DFT results

C5 Ge1 Si5 Sn1 (space group P3m1), neutral $\mathrm{V_{C}}$ (site 3 of 5), 36-atom cell, from the pure elements
functional: PBEsol
defect formation energy: 2.56 eV